Calculated properties

Within scalar-relativistic Hartree-Fock, an isolated neutral Ga–Ir atom pair (lowest-lying state found, measured from the free-atom dissociation limit) (remark: not checked against measurements; lacks spin-orbit coupling, which matters here) is found to have an interatomic potential at 1.6 Å of 11.57 eV, an interatomic potential at 1.8 Å of 3.677 eV, an interatomic potential at 2 Å of 0.719 eV and an interatomic potential at 2.2 Å of -0.515 eV.
Within scalar-relativistic ωB97M-V, an isolated neutral Ti–Rh atom pair (lowest-lying state found, measured from the free-atom dissociation limit) (remark: not checked against measurements) is found to have an interatomic potential at 0.25 Å of 10177.3 eV, an interatomic potential at 0.3 Å of 6737.4 eV, an interatomic potential at 0.35 Å of 4509.4 eV, an interatomic potential at 0.4 Å of 3147.2 eV, an interatomic potential at 0.45 Å of 2264.8 eV and an interatomic potential at 0.5 Å of 1667.5 eV.
an isolated pair of neutral Be and Te atoms (lowest electronic state found, relative to the separate atoms) was studied in scalar-relativistic LDA (remark: not checked against measurements), where its interatomic potential at 0.125 Å equals 9492.9 eV, its interatomic potential at 0.15 Å equals 6929.6 eV, its interatomic potential at 0.2 Å equals 4092.3 eV, its interatomic potential at 0.25 Å equals 2583.7 eV, its interatomic potential at 0.3 Å equals 1704.9 eV and its interatomic potential at 0.35 Å equals 1176.2 eV.
Within scalar-relativistic Hartree-Fock, an isolated pair of neutral Pt and Bi atoms (lowest electronic state found, relative to the separate atoms) (remark: not checked against measurements) is found to have an interatomic potential at 0.45 Å of 8370.3 eV, an interatomic potential at 0.5 Å of 5835.8 eV, an interatomic potential at 0.6 Å of 3088.8 eV, an interatomic potential at 0.7 Å of 1758.2 eV, an interatomic potential at 0.8 Å of 1042.4 eV and an interatomic potential at 0.9 Å of 640.0 eV.
Within scalar-relativistic LDA, an isolated neutral Al–La atom pair (lowest-lying state found, measured from the free-atom dissociation limit) (remark: not checked against measurements) is found to have an interatomic potential at 0.25 Å of 7704.7 eV, an interatomic potential at 0.3 Å of 5119.9 eV, an interatomic potential at 0.35 Å of 3496.3 eV, an interatomic potential at 0.4 Å of 2438.9 eV, an interatomic potential at 0.45 Å of 1756.2 eV and an interatomic potential at 0.5 Å of 1305.9 eV.
Within scalar-relativistic ωB97M-V, an isolated neutral Ca–Tl atom pair (lowest-lying state found, measured from the free-atom dissociation limit) (remark: not checked against measurements) is found to have an interatomic potential at 0.3 Å of 9237.3 eV, an interatomic potential at 0.35 Å of 6216.4 eV, an interatomic potential at 0.4 Å of 4291.9 eV, an interatomic potential at 0.45 Å of 3041.2 eV, an interatomic potential at 0.5 Å of 2218.4 eV and an interatomic potential at 0.6 Å of 1259.4 eV.
Within scalar-relativistic CCSD(T), an isolated neutral C–Os atom pair (lowest-lying state found, measured from the free-atom dissociation limit) (remark: not checked against measurements; lacks spin-orbit coupling, which matters here) is found to have an interatomic potential at 0.8 Å of 123.6 eV, an interatomic potential at 0.9 Å of 68.48 eV, an interatomic potential at 1 Å of 36.88 eV, an interatomic potential at 1.1 Å of 18.35 eV, an interatomic potential at 1.2 Å of 7.097 eV and an interatomic potential at 1.3 Å of 0.427 eV.
Within scalar-relativistic r2SCAN, an isolated neutral Sr–Zr atom pair (lowest-lying state found, measured from the free-atom dissociation limit) (remark: not checked against measurements) is found to have an interatomic potential at 0.7 Å of 754.2 eV, an interatomic potential at 0.8 Å of 478.3 eV, an interatomic potential at 0.9 Å of 310.9 eV and an interatomic potential at 1 Å of 204.2 eV.
an isolated neutral Ar–Hf atom pair (lowest-lying state found, measured from the free-atom dissociation limit) was studied in scalar-relativistic Hartree-Fock (remark: not checked against measurements; lacks spin-orbit coupling, which matters here), where its interatomic potential at 2.8 Å equals 0.664 eV, its interatomic potential at 3 Å equals 0.470 eV, its interatomic potential at 3.25 Å equals 0.303 eV and its interatomic potential at 3.5 Å equals 0.191 eV.
an isolated neutral Ar–Os atom pair (lowest-lying state found, measured from the free-atom dissociation limit) was studied in scalar-relativistic MP2 (remark: not checked against measurements; lacks spin-orbit coupling, which matters here), where its interatomic potential at 1 Å equals 139.2 eV, its interatomic potential at 1.1 Å equals 87.58 eV, its interatomic potential at 1.2 Å equals 56.30 eV, its interatomic potential at 1.3 Å equals 36.68 eV, its interatomic potential at 1.4 Å equals 24.11 eV and its interatomic potential at 1.5 Å equals 16.00 eV.
Within scalar-relativistic MP2, an isolated neutral Nb–Au atom pair (lowest-lying state found, measured from the free-atom dissociation limit) (remark: not checked against measurements) is found to have an interatomic potential at 0.35 Å of 10852.9 eV, an interatomic potential at 0.8 Å of 694.5 eV, an interatomic potential at 0.9 Å of 416.9 eV, an interatomic potential at 1 Å of 254.8 eV, an interatomic potential at 1.1 Å of 158.3 eV and an interatomic potential at 1.2 Å of 99.41 eV.
Within scalar-relativistic ωB97M-V, an isolated pair of neutral C and Sc atoms (lowest electronic state found, relative to the separate atoms) (remark: not checked against measurements) is found to have an interatomic potential at 1.4 Å of -0.553 eV and an interatomic potential at 1.5 Å of -1.752 eV.
an isolated neutral C–Te atom pair (lowest-lying state found, measured from the free-atom dissociation limit) was studied in scalar-relativistic r2SCAN (remark: not checked against measurements), where its interatomic potential at 1.6 Å equals -2.575 eV and its interatomic potential at 1.8 Å equals -4.607 eV.
an isolated neutral W–Bi atom pair (lowest-lying state found, measured from the free-atom dissociation limit) was studied in scalar-relativistic CCSD(T) (remark: not checked against measurements; lacks spin-orbit coupling, which matters here), where its interatomic potential at 1.2 Å equals 152.9 eV, its interatomic potential at 1.3 Å equals 101.7 eV, its interatomic potential at 1.4 Å equals 67.56 eV, its interatomic potential at 1.6 Å equals 29.31 eV, its interatomic potential at 1.8 Å equals 11.09 eV and its interatomic potential at 2 Å equals 2.632 eV.
Within scalar-relativistic r2SCAN, an isolated neutral B–Si atom pair (lowest-lying state found, measured from the free-atom dissociation limit) (remark: not checked against measurements) is found to have an interatomic potential at 0.3 Å of 794.6 eV, an interatomic potential at 0.35 Å of 561.7 eV, an interatomic potential at 0.4 Å of 403.1 eV, an interatomic potential at 0.45 Å of 293.9 eV, an interatomic potential at 0.5 Å of 217.9 eV and an interatomic potential at 0.6 Å of 126.1 eV.
an isolated neutral Ne–Hg atom pair (lowest-lying state found, measured from the free-atom dissociation limit) was studied in scalar-relativistic LDA (remark: not checked against measurements), where its interatomic potential at 1.2 Å equals 42.36 eV, its interatomic potential at 1.3 Å equals 27.49 eV, its interatomic potential at 1.4 Å equals 17.95 eV, its interatomic potential at 1.5 Å equals 11.81 eV, its interatomic potential at 1.6 Å equals 7.817 eV and its interatomic potential at 1.8 Å equals 3.475 eV.